DFT results

CuGa2Te4, slab cut parallel to the (101) plane, approximately 10 Å thick, indexed in the unit cell of the ordered structure; PBEsol; electron work function: 5.05 eV
praseodymium(III) arsenate (PrAsO4) (I41/a), (001) face, slab thickness = 5.7 Å; PBEsol (remark: doubtful); shortest interatomic contact: 1.691 Å
La2InGe (Amm2), neutral In-on-La antisite (next to 3 Ge and 4 In), 28-atom cell, from the pure elements; r²SCAN+SOC (remark: doubtful: it includes the strain energy of another functional's geometry); formation energy E_f: 1.30 eV
Cd3S2Se3Zn2 (Cm), arsenic-for-selenium substitution (As_Se) (next to 1 Cd and 3 Zn), site fraction 1/9; r²SCAN (remark: doubtful: the moment doesn't fit the electron count, so bands are partly filled on this k-mesh); net spin magnetisation per cell: 0.556 μB; largest local magnetic moment (spin contribution): 0.117 μB
CuGa5Ti4 (P4/m), (110) face, slab thickness = 17.5 Å; r²SCAN; avg. NN distance r_NN: 2.646 Å; height difference between the highest and lowest nuclei in the film: 16.40 Å; shortest interatomic contact: 2.426 Å
La3Pd2Sn4 (C2/m), strontium-for-lanthanum substitution (Sr_La) (8-fold site), site fraction 1/12; HSE06; density of states within about 0.4 eV of the Fermi energy: 0.415 states/eV per atom
strontium sulphide (SrS), slab cut parallel to the (001) plane, ~15 Å thick; HSEsol; calculated direct gap E_g,dir: 3.312 eV
AlGa4InS5Se (Cm); LDA; directionally averaged hole effective mass (harmonic mean): 0.439 mₑ
Ti5PtZn2 (I4/mmm), (100) surface, 9.5 Å film; r²SCAN; electron work function: 4.11 eV
corundum-type indium sulphide, chromium-for-indium substitution (Cr_In), site fraction 1/12; r²SCAN; a: 6.557 Å; cell parameter along the c axis: 17.61 Å; average of the 6 shortest interatomic distances from the doping site: 2.462 Å; relative variation of the volume per atom: -2.088 %
Hf2NbC3 (P-3m1), Ti substituting for Hf, 1 in 8; PBEsol; density of states within about 0.4 eV of the Fermi energy: 0.256 states/eV per atom
Br3ClO2Os2 (C2); TM (remark: doubtful); density of states within about 0.4 eV of the Fermi energy: 0.266 states/eV per atom
Cs2HfBr4ClI (I4mm); HSE06 (remark: doubtful); m_e*: 1.61 mₑ
NbO8ScSi2 (I-4), neutral fluorine at an interstitial site (F_i), supercell size: 48 atoms; r²SCAN50; calculated gap between the highest occupied and lowest unoccupied levels: 6.081 eV; net spin magnetisation per cell: 1 μB; largest local magnetic moment (spin contribution): 0.700 μB
Hf3Te2 (I4/mmm), lead-for-hafnium substitution (Pb_Hf) (13-fold site), site fraction 1/15; rVV10; substitution energy E_sub: 1.67 eV
CoPTi (Pnma), (010) face, slab thickness = 3.5 Å; LDA (remark: doubtful: it includes the strain energy of another functional's geometry); surface formation energy: 2.91 J/m²